formula; space group; system; method; total energy per atom referenced to zero strain [meV/atom]; direction-averaged in-plane stress σip (positive for tension) [GPa]
monoclinic Sr2Bi2O2Se3; C2/m, monoclinic; +3% biaxial strain in the (001) plane; MACE-MPA-0 (machine-learned potential); 11.76; 2.214
Fe5Co2Ni; I4/mmm; -1% biaxial strain in the (001) plane; PET-OMat-S (machine-learned potential); 1.099; -1.497
PtNiCu2Al6; P3m1; +1% biaxial strain in the (0001) plane; EAM (force field); 1.366; 1.350
rhombohedral In3Ga4Sb3As4; R3m, rhombohedral; -1% biaxial strain in the (10-10) plane; r2SCAN meta-GGA; 2.071; -1.171